Calculated properties

We ran dielectric-dependent r²SCAN hybrid on r²SCAN geometries on Ga interstitial at the Lomer dislocation in Si (Fd-3m) (Burgers vector 1/2⟨110⟩, line along ⟨110⟩, glide plane (001), core structure: 5/7 ring, one defect per 15.4 Å of line) (remark: the same calculation in r2SCAN missed its lab check; the crystal between the cell's cores is strongly sheared) and found that its binding energy to the dislocation (positive if they attract, charge +1) is 1.40 eV.
We ran RPBE//rev-vdW-DF2 on SiH4(ads) → SiH3(ads) + H(ads) on TaSi2(10-12) (Si termination, I precoverage 6.5 nm⁻²) (surface cell area 1.53 nm²) (remark: the barrier may be far too high, as the path may not begin at the reactant's lowest pose; the surface itself rearranges; the layer rearranges into a higher form than its reference, and a lower one may exist; the search may have missed a lower arrangement of the layer; getting through the layer probably has a higher barrier; it binds differently on the clean surface) and found that its energy of the transition state less that on the clean surface, both relative to the gas is 1.99 eV.
When the Au_Ga defect in GaN (gallium nitride) (charge -1, spin 1/2, about C3v symmetry, nucleus: Au with 4 N at 2.15 to 2.22 Å, part of the defect and with the most spin) is calculated with HSE06 hybrid DFT, the net spin on the atom (in its Voronoi cell) is 0.417 electrons, the net s spin on the atom (in its PAW sphere) is -0.009 electrons, the net p spin on the atom (in its PAW sphere) is 0.041 electrons and the net d spin on the atom (in its PAW sphere) is 0.359 electrons.
We ran r²SCAN molecular dynamics on one impact of a neutral 50 eV Ar atom on clean W(110) (incident perpendicular to a 0 K slab, targeted 0.1 Å from the middle of the widest opening between the top atoms, undeflected path passing 1.57 Å from one top W atom and 1.73 Å from another, depths positive below and negative above the uppermost host atom) (remark: one trajectory, not a mean) and found that its gain in potential energy (at 28.1 fs) is 25.55 eV, its gain in potential energy (at 34.8 fs) is 24.24 eV, its gain in potential energy (at 39.3 fs) is 32.60 eV, its gain in potential energy (at 61 fs) is 18.50 eV, its gain in potential energy (at 93 fs) is 22.39 eV and its gain in potential energy (at 112.5 fs) is 25.35 eV.
We ran HSE06 hybrid DFT on the Cr_Sb defect in stibnite Sb2S3 (Pnma) (Wyckoff position 4c, coordinated by 5 S at an average distance of 2.70 Å) and found that its distance from the Cr atom to its nearest neighbour, S (charge -3) is 2.48 Å and its displacement of the Cr atom from the lattice site (charge -3) is 0.24 Å.
We ran rev-vdW-DF2 on Al(N(CH3)2)3 adsorbed on Al-terminated θ-CuAl2(001) precovered with 2.2 dmap per nm² (1.83 nm² cell, dmap: 1-dimethylamino-2-propoxide) (remark: this method missed its lab check on clean surfaces; the layer rearranges into a higher form than its reference, and a lower one may exist) and found that its adsorption energy (negative if bound) is -1.12 eV and its change in adsorption energy from the clean surface (positive if weaker) is 1.56 eV.
When the recoil ejection of Al from the surface of pristine Al(110) after an uptake of 6.7 Br atoms nm⁻² (kick along the outward normal to the Al atom, which has 7 Al-Al and 2 Al-Br bonds to the surface and lies 2.24 Å below the highest atom, 0.90 nm² cell at 0 K, one trajectory after a recoil of 9.541 eV, the departing fragment being the kicked atoms with any ligands that hung on them, less any that have broken away) is calculated with r²SCAN molecular dynamics, the force pulling the departing fragment back (at 239.16 fs) is -1.01 eV/Å and the force pulling the departing fragment back (at 256.16 fs) is -0.77 eV/Å.
When interstitial Ti in Al4Sb3As (P-43m) (an ordered alloy) is calculated with r²SCAN+rVV10 with HSE06 band edges (remark: a lower state may be missing; a further charge may be stable), the highest stable charge is 2 e and the lowest stable charge is 0.00 e.
We ran HSE06 ΔSCF on an Al atom (bonded to 3 O at 1.78 to 1.80 Å and 1 Al at 2.70 Å; 1.5 Å from the defect's centre; 5.6 Å into the amorphous Al2O3 from the interface) at an O vacancy (charge 0; 4.2 Å into the amorphous Al2O3 from the interface) in a stack of non-crystalline HfO2 layer over a non-crystalline Al2O3 underlayer (remark: atoms' shifts narrowly missed their lab check; one small model of the interface; the frozen core made Al's shifts 12% off in test molecules) and found that its core-level Al 2p binding-energy shift (relative to the same atom without the defect) is -0.82 eV.
We ran HSE06 hybrid DFT on the Fe_Ga–Mg_Ga pair in monoclinic Ga2O3 (charge -1, spin 5/2, on the Ga site with 6 O at a mean 2.00 Å and the Ga site with 6 O at a mean 2.00 Å, about C1 symmetry, nucleus: Fe with 6 O at 1.89 to 2.17 Å, part of the defect and with the most spin) (remark: transition-metal guests' couplings missed their lab check; the orbital term is left out, and may be large) and found that its principal ⁵⁷Fe hyperfine value (smallest in size) is -20.7 MHz, its principal ⁵⁷Fe hyperfine value (middle in size) is -20.9 MHz, its principal ⁵⁷Fe hyperfine value (largest in size) is -20.9 MHz and its core-polarization part of the isotropic ⁵⁷Fe hyperfine coupling is -29.9 MHz.
We ran r²SCAN on HSE06 geometries on the F_O–Ti_Hf pair in monoclinic HfO2 (charge -1, spin 1, on the O site with 3 Hf at a mean 2.08 Å, about C1 symmetry, nucleus: O with 2 Hf at 1.98 to 2.06 Å and 1 Ti at 2.13 Å, 2.13 Å from the atom with the most spin) (remark: in a test radical the isotropic part was over 25% off the all-electron value) and found that its isotropic ¹⁷O hyperfine coupling a is 0.79 MHz and its axial ¹⁷O hyperfine coupling b (A∥ = a + 2b) is -0.57 MHz.
When the bimolecular gas-phase exchange SiH3N(CH3)2 + BBr3 → SiH2BrN(CH3)2 + BHBr2 is calculated with CCSD(T)//ωB97X-D3(BJ) (remark: not checked against measurements), the reaction enthalpy at 298 K is -47.6 kJ/mol.
We ran HISS on interstitial H in non-crystalline In-Si oxide of metal ratio In:Si = 14:1 (remark: a learned potential made the glass; not checked against measurements; in r2SCAN it would probably ionise first at some sites) and found that its standard deviation over sites of the lowest single-hop barrier (charge -1, H moves among the metals) is 0.34 eV.
When a Si dangling bond (backed by three Si, a centre of the Pb family) with As in place of the Si near the interface of model 3 of the SiO2/Si(001) interface (0.9 Å from interface 1 on the Si side) is calculated with HISS (remark: one site in one model; not checked against measurements), the passivation reaction energy (negative if exothermic) exchanging atoms with grey As and Si (Fermi level at mid-gap of Si) is -1.62 eV.
We ran BEEF-vdW on rescaled rev-vdW-DF2 geometries on O diffusion in Rh toward the stepped (211) surface (adsorbed oxygen at 9.9 atoms per nm² (7 per cell), only the most loosely bound atom below the surface, moving from its most favorable site between 2.15 and 4.3 Å deep to the most favorable one at most 2.15 Å deep) (remark: not checked against measurements; a whole plane shifted sideways, so it may depend on the slab's size; a lower route may have been missed; not the effective barrier, as the route passes a lower minimum that would trap the atom) and found that its energy of the saddle point relative to the starting site (without zero-point energy) is 1.28 eV.
We ran rev-vdW-DF2 on an ordered monolayer of the silanetriol C12H28O3Si (O-H* + R-Si(OH)3 → O-Si(OH)2R* + H2O, R = dodecyl) on hydroxylated rutile SnO2(110), with 4.7 terminal OH and 4.7 bridging OH per nm² (packing density 4.66 molecules/nm², 2 per supercell) (remark: this kind of calculation missed its lab check; sensitive to the slab's thickness; such tilts were far too large; the silanes aren't cross-linked; includes a rearrangement of the surface) and found that its mean tilt of the tails from the surface normal is 29 degrees.